Computed values

compound; space group; theory; CIE L*; redness (a*); CIE 1976 b* coordinate; chroma C*
HfPdGa2; Cmcm; r2SCAN meta-GGA; 77; 2; 2; 3